DFT results

HgSTe3Zn3 (space group P3m1)
functional: DFT-PBEsol
C44: 17.21 GPa
VRH Poisson's ratio: 0.329
longitudinal wave velocity of the polycrystalline aggregate: 3.511 km s⁻¹
polycrystalline shear wave velocity: 1.773 km s⁻¹
Debye temperature (elastic): 196.8 K

LaHF2 (space group R3m)
functional: PET-MAD-S 1.6+D3(BJ) (machine-learned potential)
remark: doubtful: it relaxed to a cell whose proportions differ from the given one's by over 8%
C44: 24.16 GPa
VRH Poisson's ratio: 0.295

In4P5Y (space group I-4m2)
functional: PET-OMat-S (machine-learned potential)
C44: 13.47 GPa
VRH Poisson's ratio: 0.359
longitudinal wave velocity of the polycrystalline aggregate: 4.342 km s⁻¹
polycrystalline shear wave velocity: 2.037 km s⁻¹
Debye temperature (elastic): 226.4 K

Al3Cu2Rh (space group P4/mmm)
functional: PET-OMat-S (machine-learned potential)
C44: 90.04 GPa
VRH Poisson's ratio: 0.380

CuMgSr2 (space group P4mm)
functional: PET-OMAD-S (machine-learned potential)
C44: 10.17 GPa
VRH Poisson's ratio: 0.263
longitudinal wave velocity of the polycrystalline aggregate: 3.334 km s⁻¹
polycrystalline shear wave velocity: 1.891 km s⁻¹
Debye temperature (elastic): 200.7 K

CF2In2 (space group P-3m1)
functional: DFT (LDA)
C44: 68.08 GPa
VRH Poisson's ratio: 0.314
longitudinal wave velocity of the polycrystalline aggregate: 5.420 km s⁻¹
polycrystalline shear wave velocity: 2.825 km s⁻¹
Debye temperature (elastic): 403.7 K

Au3NbSeTe3 (space group R3m)
functional: PET-OMAD-S (machine-learned potential)
C44: 19.58 GPa
VRH Poisson's ratio: 0.251
longitudinal wave velocity of the polycrystalline aggregate: 2.564 km s⁻¹
polycrystalline shear wave velocity: 1.478 km s⁻¹
Debye temperature (elastic): 158.2 K

Sr4ZnS5 (space group I4/mmm)
functional: SevenNet-l3i5+D3(BJ) (machine-learned potential)
C44: 22.04 GPa
VRH Poisson's ratio: 0.271
longitudinal wave velocity of the polycrystalline aggregate: 4.946 km s⁻¹
polycrystalline shear wave velocity: 2.773 km s⁻¹
Debye temperature (elastic): 313.7 K

CaAu2AgZn2 (space group P-3m1)
functional: MACE-MPA-0 (machine-learned potential)
C44: 21.74 GPa
VRH Poisson's ratio: 0.322
longitudinal wave velocity of the polycrystalline aggregate: 3.057 km s⁻¹
polycrystalline shear wave velocity: 1.568 km s⁻¹
Debye temperature (elastic): 193.2 K

Ca2IP (space group P-3m1)
functional: PET-OMat-S (machine-learned potential)
C44: 3.28 GPa
VRH Poisson's ratio: 0.328
longitudinal wave velocity of the polycrystalline aggregate: 3.803 km s⁻¹
polycrystalline shear wave velocity: 1.924 km s⁻¹
Debye temperature (elastic): 204.7 K

Ga3Mg2 (space group R-3m)
functional: PET-OMat-S (machine-learned potential)
C44: 17.64 GPa
VRH Poisson's ratio: 0.371
longitudinal wave velocity of the polycrystalline aggregate: 3.519 km s⁻¹
polycrystalline shear wave velocity: 1.593 km s⁻¹
Debye temperature (elastic): 198.0 K

VSbO5 (space group P4/nmm)
functional: PET-OMat-S+D3(BJ) (machine-learned potential)
C44: 33.65 GPa
VRH Poisson's ratio: 0.264

C4MoNbTa2 (space group P4/mmm)
functional: SevenNet-l3i5 (machine-learned potential)
C44: 85.78 GPa
VRH Poisson's ratio: 0.311
longitudinal wave velocity of the polycrystalline aggregate: 6.686 km s⁻¹
polycrystalline shear wave velocity: 3.498 km s⁻¹
Debye temperature (elastic): 522.2 K

BaSr2As2 (space group P-3m1)
functional: DFT-PBEsol
C44: 26.60 GPa
Γ-point frequency of the computational cell's topmost phonon branch: 156.1 cm-1
VRH Poisson's ratio: 0.292
longitudinal wave velocity of the polycrystalline aggregate: 3.411 km s⁻¹
polycrystalline shear wave velocity: 1.848 km s⁻¹
Debye temperature (elastic): 187.5 K

BGaS4Sr (space group P4/nbm)
functional: MACE-MPA-0 (machine-learned potential)
C44: 19.19 GPa
VRH Poisson's ratio: 0.265
longitudinal wave velocity of the polycrystalline aggregate: 4.730 km s⁻¹
polycrystalline shear wave velocity: 2.673 km s⁻¹
Debye temperature (elastic): 313.4 K

CCl2La2 (space group P-3m1)
functional: SevenNet-l3i5+D3(BJ) (machine-learned potential)
C44: 17.98 GPa
VRH Poisson's ratio: 0.319

PdPtScZn (space group I-4m2)
functional: MACE-MPA-0 (machine-learned potential)
C44: 76.71 GPa
VRH Poisson's ratio: 0.339
longitudinal wave velocity of the polycrystalline aggregate: 4.454 km s⁻¹
polycrystalline shear wave velocity: 2.198 km s⁻¹
Debye temperature (elastic): 290.8 K

IrRuSc2 (space group P4/mmm)
functional: DFT-HSE06
C44: 75.24 GPa
VRH Poisson's ratio: 0.284
longitudinal wave velocity of the polycrystalline aggregate: 5.385 km s⁻¹
polycrystalline shear wave velocity: 2.957 km s⁻¹
Debye temperature (elastic): 387.1 K

GeS2Se2Zr (space group P-3m1)
functional: rVV10
C44: 6.45 GPa
VRH Poisson's ratio: 0.286

AuPd2Zn (space group P4/mmm)
functional: DFT-PBEsol
C44: 92.21 GPa
direction-averaged ωp: 6.080 eV
ωp (basal plane): 5.563 eV
c-axis Drude plasma frequency: 7.002 eV
product of resistivity and electron mean free path along the c direction: 7.786 10⁻¹⁶ Ω m²
VRH Poisson's ratio: 0.393

LaAuZnAl2 (space group I-4m2)
functional: PET-MAD-S 1.6 (machine-learned potential)
C44: 45.04 GPa
VRH Poisson's ratio: 0.309
longitudinal wave velocity of the polycrystalline aggregate: 4.293 km s⁻¹
polycrystalline shear wave velocity: 2.256 km s⁻¹
Debye temperature (elastic): 275.5 K

Hf2MoAu (space group Fm-3m)
functional: DFT-PBEsol
C44: 77.69 GPa
direction-averaged ωp: 5.036 eV
(ρλ)_avg over directions: 9.458 10⁻¹⁶ Ω m²
VRH Poisson's ratio: 0.347
longitudinal wave velocity of the polycrystalline aggregate: 4.117 km s⁻¹
polycrystalline shear wave velocity: 1.994 km s⁻¹

InO2Ti4Zn (space group P-6m2)
functional: MACE-MPA-0 (machine-learned potential)
C44: 73.20 GPa
VRH Poisson's ratio: 0.334
longitudinal wave velocity of the polycrystalline aggregate: 5.905 km s⁻¹
polycrystalline shear wave velocity: 2.945 km s⁻¹
Debye temperature (elastic): 410.8 K

AgLuMg2 (space group F-43m)
functional: DFT-HSE06
C44: 41.50 GPa
VRH Poisson's ratio: 0.296
longitudinal wave velocity of the polycrystalline aggregate: 3.687 km s⁻¹
polycrystalline shear wave velocity: 1.985 km s⁻¹
Debye temperature (elastic): 236.0 K